DFT results

The reaction Hf(OtBu)4 → Hf(OtBu)3* + OtBu* (Hf(OtBu)4 = tetrakis(tert-butoxo)hafnium) on hydroxylated monoclinic ZrO<sub>2</sub>(-111) with 4.5 bridging OH nm⁻² (in-plane cell area 1.33 nm², pressure of the gas 10 Pa) was studied in transition-state theory on rev-vdW-DF2//r2SCAN+rVV10 (remark: this method missed its lab check on sticking probabilities; a lower path may exist; crowded by its periodic images; includes a rearrangement of the surface; the product can fall back, so it assumes a further step that takes 1 s; the saddle may be that of another motion; with estimated vibrations), where its log10 of the net rate per site in s⁻¹, ignoring competing reactions (150 °C) equals -6.2, its log10 of the net rate per site in s⁻¹, ignoring competing reactions (250 °C) equals -7.3, its log10 of the net rate per site in s⁻¹, ignoring competing reactions (350 °C) equals -9.4 and its log10 of the net rate per site in s⁻¹, ignoring competing reactions (450 °C) equals -10.9.
The reaction O-H* + SiH3Me → O-SiH2Me* + H2 (SiH3Me = methylsilane) on amorphous HfO<sub>2</sub> surface with an OH density of 6.7 nm⁻² (in-plane cell area 1.19 nm², pressure of the gas 10 Pa) was studied in transition-state theory on HSE06-D3(BJ)//r2SCAN+rVV10 (remark: r2SCAN+rVV10 missed its lab check on sticking probabilities; one patch of a glass that a learned potential made; other bonds change too), where its log10 of the net rate per site in s⁻¹, ignoring competing reactions (150 °C) equals -1.4, its log10 of the net rate per site in s⁻¹, ignoring competing reactions (250 °C) equals -1.2, its log10 of the net rate per site in s⁻¹, ignoring competing reactions (350 °C) equals -1.0 and its log10 of the net rate per site in s⁻¹, ignoring competing reactions (450 °C) equals -0.9.
The reaction [C4H4N]* + MoO2Cl2 → Cl* + [C4H4N]MoO2Cl* at a full inhibitor layer of pyrrole (bound by pyrrole → C4H4N* + ½ H2; 3.9 per nm²) on bare TiN(100) (1.78 nm² cell, gas at 10 Pa) was studied in transition-state theory on rev-vdW-DF2//r2SCAN+rVV10 (remark: not checked against measurements; its electronic state is in doubt; other bonds change too; the product can fall back, so it assumes a further step that takes 1 s; with estimated vibrations), where its log10 of the net rate per site in s⁻¹, ignoring competing reactions (250 °C) equals -2.4, its log10 of the net rate per site in s⁻¹, ignoring competing reactions (400 °C) equals -5.0 and its log10 of the net rate per site in s⁻¹, ignoring competing reactions (550 °C) equals -6.9.
The reaction O-[C3H9Si]* + Ta(NtBu)(NMe2)3 → O-Ta(NtBu)(NMe2)2* + [C3H9Si]NMe2 (Ta(NtBu)(NMe2)3 = (tert-butylimido)tris(dimethylamido)tantalum) at a full inhibitor layer of (dimethylamino)trimethylsilane (bound by SiMe3(NMe2) + H* → SiC3H9* + C2H7N; 0.7 per nm²) on methylated a-SiO<sub>2</sub> representing SiOCH, with surface densities of 2.8 nm⁻² for Si-CH<sub>3</sub> and 1.4 nm⁻² for OH (in-plane cell area 1.45 nm², pressure of the gas 10 Pa) was studied in transition-state theory on r2SCAN+rVV10 (remark: not checked against measurements; from a constrained structure, not a true saddle; one patch of a glass that a learned potential made; the slab may have a lower form; with estimated vibrations), where its log10 of the net rate per site in s⁻¹, ignoring competing reactions (150 °C) equals -13.6, its log10 of the net rate per site in s⁻¹, ignoring competing reactions (250 °C) equals -11.7 and its log10 of the net rate per site in s⁻¹, ignoring competing reactions (350 °C) equals -10.3.
The reaction MoCp2H2 → MoH(C5H5)2* + H* (MoCp2H2 = bis(cyclopentadienyl)dihydridomolybdenum) at a full inhibitor layer of aniline (bound by aniline → C6H6N* + ½ H2; 2.6 per nm²), less one molecule per cell, on bare Mo(110) slab (in-plane cell area 1.54 nm², pressure of the gas 10 Pa) was studied in transition-state theory on r2SCAN+rVV10 (remark: not checked against measurements; assumes that the H is carried off; with estimated vibrations), where its log10 of the net rate per site in s⁻¹, ignoring competing reactions (150 °C) equals 4.2, its log10 of the net rate per site in s⁻¹, ignoring competing reactions (250 °C) equals 4.2 and its log10 of the net rate per site in s⁻¹, ignoring competing reactions (350 °C) equals 4.1.
The reaction [C3H6Cl2Si]H* + RuO4 → [C3H6Cl2Si]ORuO2(OH)* at a full inhibitor layer of trichloro(propyl)silane (bound by Si(nPr)Cl3 + H* → SiC3H7Cl2* + HCl; 2.6 per nm²), less one molecule per cell, on amorphous Si<sub>3</sub>N<sub>4</sub> with surface densities of 4.3 NH<sub>2</sub> and 4.3 NH per nm² (in-plane cell area 1.16 nm², pressure of the gas 10 Pa) was studied in transition-state theory on r2SCAN+rVV10 (remark: not checked against measurements; from a constrained structure, not a true saddle; its edge-sharing tetrahedra may be unusually reactive; one patch of a glass that a learned potential made; the product can fall back, so it assumes a further step that takes 1 s; the slab has a lower form; with estimated vibrations), where its log10 of the net rate per site in s⁻¹, ignoring competing reactions (150 °C) equals -2.4, its log10 of the net rate per site in s⁻¹, ignoring competing reactions (250 °C) equals -3.1 and its log10 of the net rate per site in s⁻¹, ignoring competing reactions (350 °C) equals -4.7.
The reaction O-H* + butanal → O-(butanal·H)* on amorphous Al<sub>2</sub>O<sub>3</sub> surface with an OH density of 7.2 nm⁻² (in-plane cell area 1.11 nm², pressure of the gas 10 Pa) was studied in transition-state theory on rev-vdW-DF2//r2SCAN+rVV10 (remark: this method missed its lab check on sticking probabilities; includes a surface proton's move; one patch of a glass that a learned potential made; other bonds change too; the product can fall back, so it assumes a further step that takes 1 s; the slab has a lower form; with estimated vibrations), where its log10 of the net rate per site in s⁻¹, ignoring competing reactions (150 °C) equals -14.3, its log10 of the net rate per site in s⁻¹, ignoring competing reactions (250 °C) equals -14.4, its log10 of the net rate per site in s⁻¹, ignoring competing reactions (350 °C) equals -14.5 and its log10 of the net rate per site in s⁻¹, ignoring competing reactions (450 °C) equals -14.5.
Within transition-state theory on optB88-vdW//r2SCAN+rVV10, the reaction Ru(tmm)(CO)3 → C7H5O3Ru* + H* (by C-H scission; Ru(tmm)(CO)3 = tricarbonyl(trimethylenemethane)ruthenium) at a full inhibitor layer of butylphosphonic acid (bound by BuPO3H2 → PC4H10O3* + ½ H2; 5.7 per nm²), less one molecule per cell, on bare Ru(0001) slab (in-plane cell area 1.57 nm², pressure of the gas 10 Pa) (remark: not checked against measurements; assumes that the H is carried off; from a constrained structure, not a true saddle; the reference layer relaxed to a lower form; the top may be a constrained point on the way into the layer; with estimated vibrations) is found to have a log10 of the net rate per site in s⁻¹, ignoring competing reactions (150 °C) of -21.1, a log10 of the net rate per site in s⁻¹, ignoring competing reactions (250 °C) of -17.3 and a log10 of the net rate per site in s⁻¹, ignoring competing reactions (350 °C) of -14.7.